DFT results

InGaSSe2 (space group R3m), 2D slab, 1 monolayer by HSE06+D3(BJ) -> calculated E_gap 1.36 eV
MgCd2Sn2Se5 (space group Cm), neutral Vac_Sn defect (site 2 of 2), supercell size: 30 atoms, reference: pure elements by DFT-HSE06 (remark: doubtful: it includes the strain energy of another functional's geometry) -> energy of formation 0.65 eV
SrMn2F6 (space group C2/m), Cr_Mn defect, substituted fraction x = 1/8 by DFT-PBEsol (remark: not the ground state) -> net magnetic moment of the simulation cell (spin only) 39 Bohr magnetons, highest spin moment of any atom 4.290 Bohr magnetons
LiH2AsOF6 (space group Imma), neutral Li vacancy, 44-atom cell by DD-RSH-CAM -> calculated max. energy gap near EF 5.539 eV, calculated ε(lowest unoccupied) − ε(highest occupied) 4.043 eV, net magnetic moment of the simulation cell (spin only) 1 Bohr magnetons
SnGe3Se3Te (space group R3m) by SevenNet-l3i5 (machine-learned potential) (remark: without LO-TO splitting) -> highest-frequency Γ mode without LO–TO splitting 194 1/cm
VCoSi (space group P63mc) by DFT-PBEsol -> average DOS within approximately ±0.4 eV of the Fermi level 0.626 states/eV per atom
Zr4Ti3N7 (space group P-1), Bi_Ti defect (site 2 of 2), substituted fraction x = 1/6 by DFT-r2SCAN -> energy of substitution 8.04 eV
MnPt14Pd (space group P4/mmm), neutral Vac_Pt defect (site 3 of 5), 32-atom supercell by r2SCAN+rVV10 -> average DOS within approximately ±0.4 eV of the Fermi level 1.242 states/eV per atom, spin polarisation of the electronic states near the Fermi level 5.23 %, net magnetic moment of the simulation cell (spin only) 9.479 Bohr magnetons, highest spin moment of any atom 4.178 Bohr magnetons
Y3CuO6 (space group P-1), (110) slab, thickness t = 5.8 Å by DFT-HSE06 -> nearest-neighbor distance averaged over all atoms 2.014 Å, vertical distance between the film's topmost and bottommost nuclei 4.628 Å, minimum interatomic distance 1.807 Å
NiAg4Al5 (space group Pm) by DFT-PBEsol -> average DOS within approximately ±0.4 eV of the Fermi level 0.277 states/eV per atom
Ge3Si2C (space group P3m1), (11-20) slab, thickness t = 3.7 Å by DFT-HSE06 -> calculated direct gap Eg,dir 1.235 eV
CaPtSiGe2 (space group I4mm) by rev-vdW-DF2 -> average DOS within approximately ±0.4 eV of the Fermi level 0.333 states/eV per atom